DFT results

compound; space group; system; functional; calculated Kane energy at the minimum direct band gap [eV]
SrIn2P2 (strontium indium phosphide); P63/mmc; gap: G0W0, wavelength: 589, thickness: 500; DFT (r2SCAN); 3.18
MgV4O5; I4/mmm; gap: HSE06, wavelength: 589, thickness: 500; DFT (r2SCAN); 0.00